Calculated properties

HSE predicts that LiScSn (space group F-43m) has a net magnetic moment μ of 0.0 μB/atom.

r2SCAN+U+rVV10 gives Rb2MnZr3O2F12 (space group Imm2) (remark: the magnetic order is undecided) a net magnetic moment μ of 0.0 μB/atom.

HSE gives BaY2Si3O10 (space group P2_1/m) a net magnetic moment μ of 0.0 μB/atom.

r2SCAN+rVV10 gives As2TeS2 (space group P2_1/c) a net magnetic moment μ of 0.0 μB/atom.

r2SCAN+rVV10 gives TlSbTe2 (space group R-3m) a net magnetic moment μ of 0.0 μB/atom.

GGA-PBEsol predicts that Sc2Hg2O (space group Fd-3m) has a net magnetic moment μ of 0.0 μB/atom.

r²SCAN predicts that LiPd (space group P-6m2) has a net magnetic moment μ of 0.0 μB/atom.

r²SCAN gives Y3ScSi4O14 (space group P2) a net magnetic moment μ of 0.0 μB/atom.

r²SCAN predicts that BaIrF6 (space group R-3) (remark: the magnetic order is undecided) has a net magnetic moment μ of 0.1 μB/atom.

r²SCAN gives NaCaIn2S4 (space group Imma) a net magnetic moment μ of 0.0 μB/atom.

HSE gives KInHf2N4 (space group R-3m) a net magnetic moment μ of 0.0 μB/atom.

r2SCANh predicts that KLiSn2Te3 (space group P63mc) has a net magnetic moment μ of 0.0 μB/atom.

r2SCAN+D4 predicts that IrTe (space group R-3m) has a net magnetic moment μ of 0.0 μB/atom.

r²SCAN gives Sc2Mg3Ga6Al9 (space group R-3m) a net magnetic moment μ of 0.0 μB/atom.

r²SCAN predicts that Si3B11 (space group Cm) has a net magnetic moment μ of 0.0 μB/atom.

HSE predicts that Li6LaAs3 (space group R-3m) has a net magnetic moment μ of 0.0 μB/atom.

r2SCAN+rVV10 gives SrCu2SnGeTe4 (space group Cm) a net magnetic moment μ of 0.0 μB/atom.

r2SCAN+U predicts that CaCuO2 (space group Cmmm) has a net magnetic moment μ of 0.0 μB/atom.

r2SCAN+U gives KNaNi2O4 (space group P1) a net magnetic moment μ of 0.0 μB/atom.

r²SCAN predicts that VCoAs (space group F-43m) has a net magnetic moment μ of 0.3 μB/atom.

r²SCAN gives OsTc7N4 (space group P-3m1) a net magnetic moment μ of 0.0 μB/atom.

r²SCAN predicts that LiAl2NbN4 (space group P2/m) has a net magnetic moment μ of 0.0 μB/atom.

r²SCAN gives V6ReFe3 (space group R-3m) a net magnetic moment μ of 0.0 μB/atom.

HSE gives LiInP (space group P6_3/mmc) a net magnetic moment μ of 0.0 μB/atom.